Computed values

| Crystal | Symmetry | System | experiment | Theory | Result |
|---|---|---|---|---|---|
| BiSeBr | P2_1/m, No. 11 | - | BiSeBr (Pnma): optical gap = 1.5 eV (light polarised E parallel to c) | B3LYP | theoretical energy gap 2.30 eV |
| Lu2CN2O2 | P63/mmc | on the lattice of Y2CN2O2 | - | HSE06 hybrid DFT | theoretical minimum vertical band gap 5.028 eV |
| Na2Li2SnO4 | C2/m, No. 12 | +1.5% [100] uniaxial strain | - | SevenNet-0 (machine-learned potential) | volume per atom 12.5 Å^3/atom |
| Zn4SSe3 | Cm, No. 8 | - | - | WC | theoretical energy gap 1.26 eV |